Computed values

* fcc Au Σ3 [11̄0] ATGB with (551̄)/(117) planes: r2SCAN + Landauer transport (remark: this method missed its lab check) resistance-area product 0.170 fΩ m², R̄ (incident from (551̄) grain) 14.2 %, R̄ (incident from (117) grain) 12.0 %, area-normalized Landauer conductance 0.7703 ×10¹⁵ S/m²